Relaxed structures from a DFT study of Ni at the coincidence interface of Rh(111) with N-terminated wurtzite AlN(000-1)

They can include metastable forms and reference structures, such as a clean host or a free molecule. Learned potentials proposed many of the starting structures, and made any amorphous part.

A slab (Al36N36NiRh83, net moment 12.5 μB), relaxed in r2SCAN with the first 30 atoms held:
156
Lattice="8.0621 4.6547 0 -8.0621 4.6547 0 0 0 36.51" pbc="T T F"
N -0.891 1.541 13.892
N -3.589 3.099 13.892
N 1.785 3.099 13.892
N -6.266 4.657 13.892
N -0.891 4.657 13.892
N 4.484 4.657 13.892
N -3.578 6.196 13.892
N 1.796 6.196 13.892
N -0.902 7.754 13.892
Al -2.676 1.566 14.522
Al 2.699 1.566 14.522
Al -0.02 3.099 14.522
Al 5.354 3.098 14.522
Al -2.675 4.632 14.522
Al 2.699 4.632 14.522
Al 0.012 6.221 14.522
Al 2.667 7.753 14.522
Al 0.012 9.287 14.522
Rh -0.451 0.773 16.915
Rh -4.474 3.101 16.915
Rh -1.79 3.099 16.866
Rh 0.9 3.101 16.915
Rh 3.584 3.099 16.866
Rh -5.821 5.422 16.915
Rh -3.138 5.429 16.915
Rh -0.447 5.422 16.915
Rh 2.237 5.428 16.915
Rh 4.928 5.422 16.915
Rh -1.787 7.756 16.915
Rh 0.897 7.754 16.866
N 0.001 3.099 6.496
N -2.686 7.754 6.496
N 2.689 7.754 6.496
N -2.686 4.651 6.667
N 2.689 4.651 6.666
N -5.373 6.202 6.666
N 0.001 6.202 6.666
N 5.376 6.202 6.665
N 0.001 9.305 6.666
Al -0.857 1.612 6.996
Al -3.658 3.099 6.997
Al 1.717 3.099 6.997
Al -6.231 4.585 6.996
Al -0.857 4.585 6.997
Al 4.518 4.585 6.996
Al -3.544 6.268 6.997
Al 1.83 6.268 6.997
Al -0.97 7.754 6.997
N -0.9 1.537 8.941
N -3.571 3.099 8.941
N 1.804 3.099 8.942
N -6.275 4.661 8.941
N -0.9 4.661 8.942
N 4.474 4.661 8.941
N -3.588 6.192 8.942
N 1.787 6.192 8.941
N -0.883 7.754 8.942
Al 0.001 3.099 9.47
Al -2.686 4.65 9.5
Al 2.689 4.65 9.5
Al -5.373 6.202 9.5
Al 0.001 6.203 9.5
Al 5.376 6.203 9.5
Al -2.687 7.754 9.47
Al 2.688 7.754 9.47
Al 0.001 9.305 9.5
N 0 3.099 11.398
N -2.685 4.649 11.414
N 2.689 4.649 11.414
N -5.373 6.203 11.414
N 0.002 6.203 11.414
N 5.377 6.203 11.414
N -2.688 7.754 11.398
N 2.687 7.754 11.398
N 0.002 9.304 11.414
Al -0.893 1.547 11.974
Al -3.586 3.099 11.974
Al 1.788 3.099 11.974
Al -6.267 4.651 11.974
Al -0.893 4.651 11.975
Al 4.482 4.651 11.974
Al -3.58 6.202 11.974
Al 1.795 6.202 11.974
Al -0.899 7.754 11.974
Rh -3.125 2.305 19.093
Rh -0.442 2.341 19.093
Rh 2.251 2.305 19.093
Rh -7.188 4.647 19.093
Rh -4.48 4.649 19.105
Rh -1.813 4.646 19.093
Rh 0.894 4.649 19.105
Rh 3.561 4.647 19.093
Rh 6.269 4.649 19.105
Rh -3.129 6.995 19.093
Rh -0.437 6.961 19.093
Rh 2.245 6.995 19.093
Rh -1.787 1.546 21.278
Rh 0.894 1.546 21.274
Rh -5.83 3.879 21.279
Rh -3.141 3.865 21.278
Rh -0.455 3.879 21.282
Rh 2.234 3.865 21.279
Rh 4.92 3.879 21.279
Rh -4.47 6.198 21.285
Rh -1.794 6.201 21.274
Rh 0.9 6.201 21.278
Rh 3.576 6.199 21.28
Rh -0.454 8.525 21.285
Rh -0.452 0.77 23.477
Rh -4.48 3.098 23.476
Rh -1.793 3.097 23.478
Rh 0.891 3.097 23.477
Rh 3.578 3.098 23.476
Rh -5.83 5.424 23.476
Rh -3.138 5.424 23.477
Rh -0.452 5.422 23.477
Rh 2.236 5.425 23.477
Rh 4.925 5.424 23.476
Rh -1.795 7.748 23.477
Rh 0.893 7.749 23.477
Rh -3.134 2.324 25.681
Rh -0.451 2.329 25.689
Rh 2.231 2.324 25.68
Rh -7.171 4.647 25.68
Rh -1.786 4.644 25.69
Rh 0.884 4.644 25.689
Rh 6.269 4.648 25.68
Rh -4.482 4.651 25.68
Rh 3.58 4.651 25.68
Rh -3.14 6.974 25.68
Rh -0.452 6.97 25.68
Rh 2.238 6.974 25.68
Rh -1.786 1.559 27.854
Rh 0.883 1.559 27.854
Rh -5.826 3.872 27.854
Rh -3.122 3.874 27.854
Ni -0.451 3.872 27.869
Rh 2.219 3.874 27.854
Rh 4.923 3.872 27.854
Rh -4.486 6.202 27.855
Rh -1.789 6.185 27.854
Rh 0.884 6.185 27.854
Rh 3.582 6.201 27.856
Rh -0.451 8.524 27.855
Rh -0.453 0.763 30
Rh -4.48 3.096 30.005
Rh -1.774 3.109 29.974
Rh 0.867 3.109 29.974
Rh 3.573 3.096 30.004
Rh -5.83 5.427 30.004
Rh -3.145 5.425 30
Rh -0.453 5.397 29.973
Rh 2.238 5.425 30.001
Rh 4.924 5.427 30.004
Rh -1.795 7.747 30.005
Rh 0.888 7.746 30.004

A slab (Al36N36NiRh83, net moment 10.2 μB), relaxed in r2SCAN with the first 30 atoms held:
156
Lattice="8.0621 4.6547 0 -8.0621 4.6547 0 0 0 36.51" pbc="T T F"
N -0.891 1.541 13.892
N -3.589 3.099 13.892
N 1.785 3.099 13.892
N -6.266 4.657 13.892
N -0.891 4.657 13.892
N 4.484 4.657 13.892
N -3.578 6.196 13.892
N 1.796 6.196 13.892
N -0.902 7.754 13.892
Al -2.676 1.566 14.522
Al 2.699 1.566 14.522
Al -0.02 3.099 14.522
Al 5.354 3.098 14.522
Al -2.675 4.632 14.522
Al 2.699 4.632 14.522
Al 0.012 6.221 14.522
Al 2.667 7.753 14.522
Al 0.012 9.287 14.522
Rh -0.451 0.773 16.915
Rh -4.474 3.101 16.915
Rh -1.79 3.099 16.866
Rh 0.9 3.101 16.915
Rh 3.584 3.099 16.866
Rh -5.821 5.422 16.915
Rh -3.138 5.429 16.915
Rh -0.447 5.422 16.915
Rh 2.237 5.428 16.915
Rh 4.928 5.422 16.915
Rh -1.787 7.756 16.915
Rh 0.897 7.754 16.866
Ni 3.569 3.1 5.343
N 2.754 1.635 6.445
N 5.286 3.1 6.436
N 2.754 4.564 6.445
N -5.355 3.099 6.49
N 0.019 3.099 6.548
N -8.05 4.654 6.612
N 0.012 6.2 6.612
N -2.669 1.548 6.701
N -2.669 4.651 6.701
Al -6.177 4.671 6.874
Al 1.885 6.183 6.874
Al -0.978 7.754 6.929
Al -0.845 1.612 7.016
Al -3.636 3.1 7.007
Al -0.845 4.587 7.016
Al 1.738 3.1 7.064
Al 4.485 4.649 7.108
Al -3.577 6.205 7.108
N -6.27 4.676 8.873
N 1.792 6.178 8.873
N -0.907 7.754 8.88
N -0.9 1.536 8.955
N -3.57 3.099 8.952
N 1.799 3.099 8.98
N -0.901 4.663 8.955
N 4.484 4.651 8.994
N -3.578 6.202 8.994
Al 2.67 7.754 9.416
Al 2.678 1.546 9.507
Al -2.681 1.553 9.52
Al 0.001 3.099 9.483
Al -2.68 4.646 9.52
Al 2.678 4.652 9.507
Al 0.012 6.209 9.464
Al -2.678 7.754 9.524
Al 0.012 9.299 9.464
N -2.685 1.551 11.426
N -0.004 3.099 11.409
N -2.685 4.647 11.426
N 2.687 4.655 11.42
N -5.375 6.198 11.42
N 0.004 6.21 11.392
N -2.68 7.754 11.425
N 2.681 7.754 11.371
N 0.004 9.298 11.392
Al -0.89 1.543 11.972
Al -3.594 3.099 11.97
Al 1.787 3.099 11.972
Al -6.268 4.645 11.969
Al -0.89 4.656 11.972
Al 4.48 4.656 11.979
Al -3.582 6.198 11.979
Al 1.794 6.208 11.969
Al -0.889 7.754 11.98
Rh -3.124 2.305 19.094
Rh -0.441 2.341 19.094
Rh 2.251 2.306 19.091
Rh -7.187 4.647 19.094
Rh -4.48 4.649 19.105
Rh -1.813 4.647 19.094
Rh 0.895 4.649 19.105
Rh 3.562 4.646 19.092
Rh 6.269 4.649 19.105
Rh -3.13 6.996 19.092
Rh -0.437 6.96 19.094
Rh 2.246 6.995 19.094
Rh -1.787 1.545 21.281
Rh 0.89 1.544 21.278
Rh -5.83 3.88 21.281
Rh -3.14 3.866 21.281
Rh -0.454 3.878 21.281
Rh 2.234 3.865 21.278
Rh 4.92 3.879 21.278
Rh -4.473 6.201 21.278
Rh -1.792 6.198 21.278
Rh 0.902 6.2 21.281
Rh 3.58 6.204 21.278
Rh -0.454 8.52 21.281
Rh -0.455 0.767 23.485
Rh -4.482 3.101 23.486
Rh -1.795 3.096 23.476
Rh 0.895 3.095 23.474
Rh 3.58 3.096 23.483
Rh -5.827 5.426 23.474
Rh -3.138 5.427 23.475
Rh -0.448 5.421 23.486
Rh 2.238 5.423 23.474
Rh 4.92 5.422 23.474
Rh -1.796 7.75 23.474
Rh 0.893 7.751 23.476
Rh -3.135 2.318 25.683
Rh -0.45 2.324 25.683
Rh 2.239 2.323 25.684
Rh -7.165 4.647 25.684
Rh -4.482 4.647 25.674
Rh -1.798 4.647 25.683
Rh 0.891 4.649 25.674
Rh 3.581 4.646 25.684
Rh 6.269 4.649 25.674
Rh -3.14 6.976 25.683
Rh -0.452 6.98 25.683
Rh 2.234 6.972 25.683
Rh -1.792 1.538 27.855
Rh 0.904 1.552 27.856
Rh -5.818 3.87 27.855
Rh -3.147 3.871 27.855
Rh -0.448 3.879 27.855
Rh 2.265 3.855 27.894
Rh 4.894 3.854 27.895
Rh -4.484 6.233 27.894
Rh -1.807 6.206 27.856
Rh 0.886 6.193 27.854
Rh 3.579 6.185 27.856
Rh -0.455 8.534 27.855
Rh -0.452 0.769 30.009
Rh -4.485 3.094 30.011
Rh -1.797 3.096 30.014
Rh 0.886 3.097 29.986
Rh -5.828 5.419 29.985
Rh -3.14 5.416 29.986
Rh -0.455 5.423 30.01
Rh 2.229 5.426 29.985
Rh 4.929 5.426 29.986
Rh 0.891 7.749 30.014
Rh -1.791 7.754 29.986

A slab (Al36N36NiRh83, net moment 12.8 μB), relaxed in r2SCAN with the first 30 atoms held:
156
Lattice="8.0621 4.6547 0 -8.0621 4.6547 0 0 0 36.51" pbc="T T F"
N -0.891 1.541 13.892
N -3.589 3.099 13.892
N 1.785 3.099 13.892
N -6.266 4.657 13.892
N -0.891 4.657 13.892
N 4.484 4.657 13.892
N -3.578 6.196 13.892
N 1.796 6.196 13.892
N -0.902 7.754 13.892
Al -2.676 1.566 14.522
Al 2.699 1.566 14.522
Al -0.02 3.099 14.522
Al 5.354 3.098 14.522
Al -2.675 4.632 14.522
Al 2.699 4.632 14.522
Al 0.012 6.221 14.522
Al 2.667 7.753 14.522
Al 0.012 9.287 14.522
Rh -0.451 0.773 16.915
Rh -4.474 3.101 16.915
Rh -1.79 3.099 16.866
Rh 0.9 3.101 16.915
Rh 3.584 3.099 16.866
Rh -5.821 5.422 16.915
Rh -3.138 5.429 16.915
Rh -0.447 5.422 16.915
Rh 2.237 5.428 16.915
Rh 4.928 5.422 16.915
Rh -1.787 7.756 16.915
Rh 0.897 7.754 16.866
N 0.001 3.099 6.497
N -2.686 7.754 6.497
N 2.688 7.754 6.497
N -2.686 4.651 6.665
N 2.689 4.651 6.665
N -5.373 6.202 6.666
N 0.001 6.202 6.665
N 5.376 6.202 6.665
N 0.001 9.305 6.666
Al -0.857 1.612 6.997
Al -3.657 3.099 6.997
Al 1.717 3.099 6.997
Al -6.232 4.585 6.997
Al -0.857 4.585 6.997
Al 4.518 4.585 6.996
Al -3.544 6.267 6.997
Al 1.83 6.267 6.996
Al -0.97 7.754 6.997
N -0.9 1.537 8.941
N -3.571 3.099 8.941
N 1.804 3.099 8.942
N -6.275 4.661 8.941
N -0.9 4.661 8.941
N 4.474 4.661 8.941
N -3.588 6.192 8.941
N 1.787 6.192 8.941
N -0.883 7.754 8.941
Al 0.001 3.099 9.47
Al -2.686 4.65 9.5
Al 2.689 4.65 9.5
Al -5.373 6.203 9.5
Al 0.001 6.203 9.5
Al 5.376 6.203 9.5
Al -2.687 7.754 9.47
Al 2.688 7.754 9.47
Al 0.001 9.305 9.5
N 0 3.099 11.398
N -2.685 4.649 11.414
N 2.689 4.649 11.414
N -5.373 6.203 11.414
N 0.002 6.204 11.414
N 5.377 6.204 11.414
N -2.688 7.754 11.398
N 2.687 7.754 11.398
N 0.002 9.304 11.414
Al -0.893 1.547 11.974
Al -3.586 3.099 11.974
Al 1.788 3.099 11.974
Al -6.267 4.651 11.974
Al -0.893 4.651 11.974
Al 4.482 4.651 11.974
Al -3.58 6.202 11.974
Al 1.795 6.202 11.974
Al -0.899 7.754 11.974
Rh -3.125 2.305 19.093
Rh -0.442 2.34 19.093
Rh 2.251 2.305 19.092
Rh -7.188 4.647 19.093
Rh -4.48 4.649 19.105
Rh -1.813 4.647 19.094
Rh 0.895 4.648 19.105
Rh 3.562 4.646 19.092
Rh 6.268 4.648 19.105
Rh -3.13 6.995 19.092
Rh -0.437 6.96 19.093
Rh 2.245 6.995 19.093
Rh -1.786 1.545 21.281
Rh 0.891 1.545 21.277
Rh -5.83 3.879 21.281
Rh -3.141 3.865 21.281
Rh -0.455 3.879 21.281
Rh 2.234 3.865 21.281
Rh 4.92 3.879 21.281
Rh -4.474 6.2 21.281
Rh -1.794 6.199 21.277
Rh 0.901 6.2 21.28
Rh 3.58 6.202 21.277
Rh -0.454 8.52 21.281
Rh -0.453 0.769 23.481
Rh -4.482 3.098 23.482
Rh -1.795 3.096 23.477
Rh 0.893 3.095 23.477
Rh 3.58 3.096 23.482
Rh -5.828 5.424 23.477
Rh -3.138 5.425 23.477
Rh -0.451 5.423 23.481
Rh 2.237 5.425 23.477
Rh 4.922 5.424 23.477
Rh -1.794 7.75 23.477
Rh 0.892 7.751 23.477
Rh -3.137 2.319 25.682
Rh -0.45 2.322 25.683
Rh 2.235 2.321 25.683
Rh -7.167 4.647 25.683
Rh -4.482 4.644 25.675
Rh -1.797 4.647 25.683
Rh 0.889 4.65 25.675
Rh 3.581 4.649 25.683
Rh 6.27 4.65 25.675
Rh -3.138 6.974 25.683
Rh -0.452 6.978 25.682
Rh 2.235 6.973 25.683
Rh -1.796 1.542 27.863
Rh 0.893 1.545 27.863
Rh -5.823 3.873 27.864
Rh -3.141 3.873 27.864
Rh -0.449 3.873 27.864
Rh 2.246 3.866 27.866
Rh 4.914 3.866 27.865
Rh -4.483 6.211 27.866
Rh -1.796 6.2 27.863
Rh 0.891 6.197 27.864
Rh 3.58 6.198 27.863
Rh -0.454 8.528 27.863
Rh -0.454 0.767 30.016
Rh -4.485 3.096 30.017
Rh -1.797 3.094 30.018
Rh 0.911 3.093 30.012
Ni 3.577 3.094 29.992
Rh -5.819 5.442 30.011
Rh -3.15 5.441 30.011
Rh -0.453 5.422 30.016
Rh 2.246 5.404 30.011
Rh 4.91 5.405 30.011
Rh -1.819 7.748 30.011
Rh 0.89 7.75 30.017
